Calculations on Ag₄Au₄Ga [I4/mmm, tetragonal] with r²SCAN yield a volume of 17.2 Å³/atom.
With r²SCAN+rVV10, we obtain for Ca4BiAsN [Cmcm] a states at the Fermi level per eV per atom of its element (Ca 3d) of 0.15, a states at the Fermi level per eV per atom of its element (Bi 6s) of 0.005, a states at the Fermi level per eV per atom of its element (Bi 6p) of 0.96, a states at the Fermi level per eV per atom of its element (As 4s) of 0.004, a states at the Fermi level per eV per atom of its element (As 4p) of 0.79 and a states at the Fermi level per eV per atom of its element (N 2p) of 0.57.